Compound & Case & Theory & Remark & Shortest distance from the molecule's H to an inhibitor's O [Å] & Height of the precursor's Ru above the undisturbed layer's top heavy atom [Å] & Net Bader charge of the adsorbed molecule [e] \\
\hline
amorphous SiO$_2$ surface bearing 4.1 OH groups per nm² & tricarbonyl(2,3-dimethylbutadiene)ruthenium adsorbed on a full inhibitor layer of trimethoxy(propyl)silane (bound by Si(nPr)(OMe)3 + H* → SiC5H13O2* + CH4O; 2.8 per nm²), A = 1.45 nm² per cell & r2SCAN+rVV10 & one patch of a glass that a learned potential made; the slab has a lower form & 2.40 & 2.5 & 0.00 \\